Computed values

When the band of the bend of OH bonded to Hf and Si (mixed with the Si-O stretch of OH bonded to Si; bend of OH bonded to Si; the higher in wavenumber of 2 such; 2 modes per cell) at the reacting site before the step Hf-O-H* + ZrCl4 → Hf-O-ZrCl3* + HCl (earlier: HfCl4 binds at O-H and loses Cl as HCl, then H2O replaces the grafted group's Cl with OH, releasing HCl (three times)) on α-cristobalite SiO2(101) slab bearing 4.9 single silanols (≡Si-OH) per square nanometer of surface (1.6 nm² cell) is calculated with GGA-PBEsol (remark: not checked against measurements; rough, from few k-points), the infrared intensity (per cell, summed over both in-plane directions) is 360 km/mol.